First-principles data

Crystal  Functional  Remark  Rate per path of hopping in the easiest direction (25 °C) [s⁻¹]  Rate per path of hopping in the easiest direction (100 °C) [s⁻¹]  Rate per path of hopping in the easiest direction (250 °C) [s⁻¹]  Rate per path of hopping in the easiest direction (400 °C) [s⁻¹]
single aluminum adatom on a bare MgO(100) surface  transition-state theory on HSE06//r2SCAN+rVV10 with r2SCAN+rVV10's prefactor  the same calculation in r2SCAN+rVV10 missed its lab check on barriers  140000  4.4e+06  2.2e+08  2e+09